## chalcopyrite MgSiAs2 (I-42d)
Boltzmann equation in r2SCAN results
fraction of the phonon thermal conductivity carried by interband tunneling at 300 K (r2SCAN BTE): 1.00 %
highest-to-lowest directional ratio of lattice thermal conductivity κ$_l$ at 300 K obtained by solving the BTE with r2SCAN force constants: 1.01
lattice thermal conductivity along the least conductive direction at 300 K (BTE, r2SCAN): 21.06 W/(m K)
r2SCAN BTE mode-averaged phonon linewidth normalized by frequency at 300 K: 0.50 %
mean κ$_{lat}$ at T = 300 K obtained by solving the phonon Boltzmann equation with r2SCAN force constants: 21.16 W/(m K)

## Ba$_3$Pt$_4$In$_4$ (Immm)
linear response in PBEsol results
electron-phonon coupling parameter λ$_{el}$-ph: 0.32